DFT results

strontium metasilicate (space group P2_12_12_1, orthorhombic) by r²SCAN (remark: without LO-TO splitting) => highest optical phonon frequency at Γ 1052 1/cm